According to HSEsol, Hg$_6$S$_3$Te$_2$Se (P31m) (fixed Cd$_6$S$_3$Te$_2$Se cell) has a theoretical electronic band gap of 0.00 eV.

As measured, Mg0.5Zn0.5O (alloy) has a band gap of 4.5 eV (film). At the HSEsol level, ZnMgO$_2$ (C2/m) (fixed MgMnO$_2$ cell) shows a theoretical electronic band gap of 3.89 eV.